Computed values

| Crystal | Symmetry | Theory | Average Bader charge of Mg [e] | Average Bader charge of Hf [e] | Average Bader charge of Pt [e] | Average Bader charge of Si [e] |
|---|---|---|---|---|---|---|
| MgHfPt4Si2 | Amm2, #38 | r2SCAN | 1.67 | 1.92 | -1.35 | 0.90 |